Compound	Symmetry	Method	Remark	Result
layered double perovskite BaSmCo2O6	-	DFT-r2SCAN	4f moments left out	total magnetic moment per atom 0.44 μB/atom
PbHfO3	Amm2	DFT-HSE06	-	total magnetic moment per atom 0.00 μB/atom
RhIr3Al4	P4/mmm	DFT-r2SCAN	-	formation energy -1.07 eV atom⁻¹
NaZrSe2	R-3m	r²SCAN+rVV10	-	largest principal plasma frequency 4.51 eV; intermediate-to-minimum plasma frequency ratio 3.6